Calculated properties

We ran r²SCAN on Sn4Ag2Ca3 (C2/m) and found that its states at the Fermi level is 0.37 per eV per atom.

We ran r²SCAN on AcCeSbO2 (I4mm) and found that its states at the Fermi level is 0.50 per eV per atom.